{"compound": "GaN (P63mc) at a doping level of 1.2×10²¹ cm⁻³ (2.78% substitution of Ga by Hg)", "system": "regularly spaced neutral dopants, constrained to the pristine r2SCAN cell, no SO coupling", "method": "r²SCAN", "remark": "not checked against measurements; its carriers are neither clearly free nor bound; the valence band edge is ill-defined", "computed mean energy of the minority-spin in-gap impurity band above the valence band maximum [eV]": 0.21, "computed minimum energy E_min of the impurity-derived minority-spin gap states (vs. VBM) [eV]": -0.03, "computed height of the minority-spin in-gap dopant band top above the VB edge [eV]": 0.45, "minority-spin (↓) in-gap IB filling [%]": 50, "degree of localisation on Hg of the minority-spin impurity band in the gap [%]": 15, "in-gap IB weight on the NN atoms of Hg (minority spin, ↓) [%]": 42}